Computed values

crystal  symmetry  system  functional  remark  result
clean monoclinic HfO<sub>2</sub>(001) surface  -  surface Hf atom (bonded to 5 O, and to O of the adsorbate; 1.3 Å below the adsorbate-free surface's top heavy atom) beside intact adsorbed Mo(CO)6, coverage 0.95 × 10¹⁴ cm⁻²  r2SCAN ΔSCF on r2SCAN+rVV10 geometries  its lab check passed, but had no case like this; the surface is metastable, as it has a lower form; a bond of the surface opens; less sure for a transition metal in a compound  Hf 4f7/2 CLS relative to the substrate component -0.09 eV; initial-state contribution to the Hf 4f7/2 core-level shift relative to the substrate peak -0.18 eV; final-state component of the Hf 4f7/2 CLS (referenced to the substrate line) 0.09 eV
diamond (carbon)  -  silver at a substitutional site, charge 0, spin 3/2, about Td symmetry, nucleus: C with 4 C at 1.52 to 1.54 Å, 5.06 Å from the atom with the most spin, mean of 12 alike  HSE06 hybrid DFT  -  A(¹³C) principal value (smallest in magnitude) 1.62 MHz; principal ¹³C hyperfine coupling constant of intermediate magnitude 1.73 MHz; principal ¹³C hyperfine coupling constant of largest magnitude 3.05 MHz; part of the ¹³C hyperfine constant a<sub>iso</sub> due to core-electron spin polarization -0.33 MHz
α-aluminum oxide  -  yttrium on the aluminum site neighboring interstitial oxygen, charge -1, spin 1/2, about C1 symmetry, nucleus: O with 3 Al at 1.79 to 1.90 Å and 1 Y at 2.11 Å, 3.86 Å from the atom with the most spin  HSE06 hybrid DFT  this charge is never the stable one  ¹⁷O principal hyperfine coupling constant (smallest in magnitude) -5.70 MHz; oxygen-17 hyperfine interaction tensor eigenvalue with the middle absolute value -5.71 MHz; largest-magnitude principal value of the ¹⁷O hyperfine tensor -22.6 MHz; core-polarization contribution to the ¹⁷O isotropic hyperfine coupling constant 4.20 MHz
a-In–Ga–Zn–O with cation ratio In:Ga:Zn = 1:2:1  -  O atom (bonded to 1 Ga and 2 Zn; 2.53 Å from the defect) at interstitial H (charge -1; as H on metal; nearest metals Ga at 1.6 Å, Ga at 1.8 Å, Ga at 2.8 Å, In at 3.0 Å and Ga at 3.2 Å)  HSE06 on r2SCAN geometries  such values missed their lab check; a learned potential made the glass; usually not the lowest form at this charge  ¹⁷O C_Q 5.89 MHz
low-density amorphous InGaZnO<sub>4</sub> (5.24 g/cm³)  -  In atom (neighbours O at 2.05, 2.10, 2.13, 2.18 and 2.19 Å; nearest metal Zn at 2.99 Å; 4.66 Å from the defect) at an O vacancy holding one H (charge 0; as H on metal; the missing O was bonded to 2 In and 1 Ga; nearest metals Ga at 1.9 Å, In at 2.3 Å, In at 2.4 Å, In at 2.9 Å and Ga at 3.2 Å)  LAK on r2SCAN geometries  a learned potential made the glass; this form is never the stable one in HSE06  local s spin magnetization inside the PAW sphere 0.003 electrons; l = 1 projected spin population in the atom's PAW augmentation sphere 0.000 electrons; spin-up minus spin-down d occupation in the atom's PAW sphere 0.000 electrons
the reaction Al(CH3)2Cl* → Al(CH3)2* + Cl* on Al-terminated RuAl(100) precovered with 3.1 (Cp) per nm²  -  1.61 nm² cell  rev-vdW-DF2  this method missed its lab check on clean surfaces' barriers; the barrier may be far too high, as the top wasn't joined to the reactant; any barrier to entering the layer is left out; no saddle, as the path falls straight to the products  highest energy on the proposed pathway, relative to the vapor-phase reactant -0.24 eV
a bilayer of GaSe-type GaInSe2 (Se-Ga-In-Se from the bottom) on SnSe2 in AbC CbbC stacking  -  sites lettered from the bottom, anions in capitals, strained to a common lattice  DFT-LDA  not checked against measurements  energy relative to AbC AccA stacking 77.65 meV per unit cell; perpendicular distance between facing atomic planes of neighbouring layers 3.737 Å; potential step (top vacuum minus bottom vacuum) -169.0 mV
m-zirconium dioxide  -  calcium on the zirconium site neighboring chlorine on the oxygen site, charge 0, spin 1/2, on the O site with 3 Zr at a mean 2.09 Å, about C1 symmetry, nucleus: O with 2 Zr at 2.13 to 2.22 Å, 1 Ca at 2.31 Å, 1 Cl at 2.43 Å and 1 O at 2.44 Å, with the most spin  PBEsol on HSE06 geometries  this charge is never the stable one  ¹⁷O A<sub>iso</sub> -24.8 MHz; anisotropic ¹⁷O hyperfine coupling constant b (A∥ = a + 2b) -89.6 MHz; ¹⁷O quadrupole coupling constant -9.29 MHz; local spin population from Voronoi analysis 0.580 electrons
surface reaction Ir(acac)(ads) → Ir(CH<sub>3</sub>C(O)CHC(CH<sub>2</sub>)O)(ads) + H(ads) on Ir(100)  -  acac: acetylacetonate  optB88-vdW//rev-vdW-DF2  the same calculation in rev-vdW-DF2 missed its lab check  E<sub>TS</sub> − E<sub>IS</sub>, with the adsorbed reactant as initial state 0.68 eV
W-substituted Zn<sub>2</sub>SnO<sub>4</sub> (P<sub>4122</sub>) (3.12% Zn-site substitution, [W] = 7.7×10²⁰ cm⁻³)  -  charge-neutral periodic doping, site bonded to 6 oxygen atoms, cell fixed to the undoped r2SCAN lattice, dopant site symmetry 2, no spin-orbit interaction  LAK on r2SCAN geometries  not checked against measurements  Fermi level position above the conduction band edge of the undoped host in the rigid-band approximation (RBA) at the same electron count 0.945 eV; DOS at the Fermi level in the rigid-band approximation (undoped host, same electron density) 1.5e+21 per eV per cm³
monoclinic gallium(III) oxide  -  hafnium on the gallium site neighboring a vacancy on the gallium sublattice, charge -1, spin 1/2, on the Ga site with 4 O at a mean 1.84 Å and the Ga site with 4 O at a mean 1.84 Å, about Cs symmetry, nucleus: Hf with 6 O at 2.04 to 2.08 Å, part of the defect, 3.74 Å from the atom with the most spin  DD-PBE0 on HSE06 geometries  this charge is never the stable one  local spin population from Voronoi analysis 0.000 electrons
wurtzite gallium nitride  P6<sub>3</sub>mc, #186  boron on the gallium site neighboring manganese on the gallium site, charge +1, C1 symmetry, local vibrational mode: the 4th highest of 10, mostly of atoms other than the defect's B, in a phonon gap  r2SCAN meta-GGA  its lab check passed, but had no case like this  vibrational frequency in the harmonic approximation 523 cm-1
Aurivillius-phase SrBi2Ta2O9  Cmc21  C on O's site, on the 8b site with 1 Ta neighbours at a mean 1.89 Å, with the pure elements as reservoirs  rev-vdW-DF2 with HSE06 band edges  an unsure finite-size correction; a lower state may be missing; not checked against measurements  energy of defect formation with the Fermi level at the gap centre -0.11 eV; favored charge state for the Fermi level at the gap center 6 e
acetic acid adsorbed on AlN(0001), with OH on three in four of the top Al atoms and H2O on the rest  -  associative (non-dissociative) adsorption at 1.00 nm⁻²  r2SCAN+rVV10  the slab has an unscreened polarization field; the surface is metastable, as it has a lower form; at best metastable, as a reacted form is lower in r2SCAN+rVV10  distortion energy of the surface on adsorption 0.57 eV; distortion energy of the adsorbate, E<sub>dist</sub>,ads 0.29 eV; interaction energy of adsorbate and substrate frozen in their adsorbed geometries -1.79 eV; adsorption energy contribution from nonlocal vdW correlation -0.18 eV
complex ion [Ir(NH<sub>3</sub>)<sub>3</sub>(H<sub>2</sub>O)<sub>3</sub>]⁴⁺ dissolved in water  -  spin-1/2 octahedral complex  B3LYP-D4/C-PCM with 12 explicit outer waters  a species often fell apart among outer waters  number of solute–outer water hydrogen bonds with the solute as donor 11
Ta-terminated (0001) face of θ-TaN  -  ordered monolayer of the carboxylic acid C7H6O2 (R-COOH → RCOO* + ½ H2, R = phenyl), 2-molecule cell, 4.48 molecules/nm²  optB88-vdW on rev-vdW-DF2 geometries  not checked against measurements; noisy by about 0.05 eV  work function Φ of the uncoated substrate 5.26 eV
Cl at the Σ11 (113)[1-10] symmetric tilt grain boundary in fcc Au  -  substituting for Au 2.5 Å from the boundary plane, one solute atom per 0.71 nm²  r2SCAN meta-GGA  this method missed its lab check  impurity segregation energy with respect to the substitutional position in bulk Au (negative = attractive) -0.03 eV
added carbon atom in amorphous Ti<sub>35</sub>Al<sub>15</sub>N<sub>50</sub>  -  ensemble average over cells  r2SCAN meta-GGA  not checked against measurements; the glass itself settled at a saddle, which makes this unsure; a most stable site has a host atom moved to another place, and a lower one may have been missed; a site's energy may be too low, if the glass itself settled; an unconverged hop may be higher; the glass itself settled at a site, which makes this unsure; a learned potential made the glass  zero-point shift in the diffusion activation energy -0.02 eV
added chlorine atom in amorphous Ru<sub>37</sub>Ta<sub>37</sub>N<sub>26</sub>  -  ensemble average over cells  r2SCAN meta-GGA  not checked against measurements; an unconverged hop may be higher; leaves out a cell with no converged saddle; a learned potential made the glass  ZPE correction to E<sub>perm</sub> from Cl<sub>2</sub> gas 0.03 eV
a-In–Ga–Zn–O with cation ratio In:Ga:Zn = 5:1:3  -  O atom (of a hydroxyl; neighbours In at 2.11 Å (which has 6 O), Zn at 2.13 Å (5 O); H at 1.008 Å; 1.01 Å from the defect) at interstitial H (charge +1; as a hydroxyl; nearest metals In at 2.5 Å, In at 2.6 Å, Zn at 2.6 Å, In at 2.7 Å and Zn at 2.7 Å)  LAK on r2SCAN geometries  such values missed their lab check; a learned potential made the glass  ¹⁷O C_Q -4.59 MHz; asymmetry parameter η of the electric field gradient tensor 0.50
wurtzite Al<sub>0.67</sub>Sc<sub>0.33</sub>N(0001) film sandwiched between Ti-terminated TiN(111) electrodes under short-circuit conditions  -  8 cation planes thick, ordered alloy with zigzag chains of the rarer cation, rock-salt TiN strained to fit the film, single domain, with Y in place of all the outermost cations at its top interface, polarized toward the top interface, at the interface that the polarization points away from  r2SCAN+rVV10  not checked against measurements; the electrode is strained by up to 5.6%; an interface reacted  density of atomic contacts across the interface between film-side N and electrode-side Ti 25.3 per nm²; d<sub>min</sub>(N_film–Ti_electrode) 2.24 Å; average N(film)–Ti(electrode) contact distance 2.31 Å; density of atomic contacts across the interface between film-side Al and electrode-side Ti 14.5 per nm²; d<sub>min</sub>(Al_film–Ti_electrode) 2.63 Å; average Al(film)–Ti(electrode) contact distance 2.86 Å
adlayer of hfac on Al/Cu-terminated η2-CuAl(001) (axes b < c < a)  -  1.48 nm² cell, hfac: hexafluoroacetylacetonate  rev-vdW-DF2  not checked against measurements  mean formation energy per adsorbate at 2.7 per nm², referenced to H<sub>2</sub>O(g), CH<sub>4</sub>(g), HF(g) and H<sub>2</sub>(g) 7.30 eV
tetragonal SrTiO3  I4/mcm  Ag on Ti's site, charge -1, spin 1, about C1 symmetry, nucleus: O with 1 Ti at 1.84 Å, 1 Ag at 2.09 Å and 3 Sr at 2.57 to 2.77 Å, 2.09 Å from the atom with the most spin, mean of 3 alike  DD-PBE0 on HSE06 geometries  some of the distortion may be the host's own  ¹⁷O A<sub>iso</sub> -37.6 MHz; anisotropic ¹⁷O hyperfine coupling constant b (A∥ = a + 2b) -12.5 MHz; ¹⁷O quadrupole coupling constant -3.82 MHz; local spin population from Voronoi analysis 0.146 electrons
hexagonal lanthana  -  tantalum at an interstitial site  DD-RSH-CAM  a lower state may be missing; spin-orbit coupling matters here, and is left out; less sure for a partly filled d or f shell; r2SCAN misplaces the host's 4f levels; the host's gap may be too wide; this method missed its lab check  transition level ε(+1/0) measured from the VBM 5.04 eV; transition level ε(+1/0) measured down from the CBM 1.19 eV